Simulation summary

The mean line of the regular Ge atoms inside the Ge in a stack of GeO$_{2}$-on-germanium system with (110) substrate orientation was studied in PBEsol ΔSCF on HSE06 geometries (remark: one small model of the interface), where its difference of the Ge 2p binding energy from that of gaseous GeH4 (the solid's counted from the valence band maximum of Ge, and the gas's from the vacuum level) equals -7.23 eV.